transition-state theory on optB88-vdW//r2SCAN+rVV10 (no better than guessing on published processes) run on Cu2O(100) model of Cu native oxide with 5.6 bridging OH nm⁻² compared with amorphous SiO2 with 4.1 OH nm⁻², initial uptake of bis(cyclopentadienyl)dimethylhafnium with no inhibitor, precursor pressure of 10 Pa (remark: r2SCAN+rVV10 missed its lab check on sticking probabilities; first steps on ideal surfaces, not a film's selectivity; one patch of a glass that a learned potential made; the slab has a lower form; this approach missed its lab check on selectivity) finished: log10(rate on oxidised Cu / rate on SiO2) at 150 °C = -0.8, log10(rate on oxidised Cu / rate on SiO2) at 250 °C = -1.8, log10(rate on oxidised Cu / rate on SiO2) at 350 °C = -2.6